Within r2SCAN meta-GGA, Ba2CoAuN2 [Pmmm] (remark: doubtful: it includes the strain energy of another functional's geometry) is found to have a formation energy of -0.47 eV/atom.